Simulation summary

AuSbTe3 in R3m; r²SCAN with spin-orbit coupling; r2SCAN mean spin splitting at E$_{F}$: 56 meV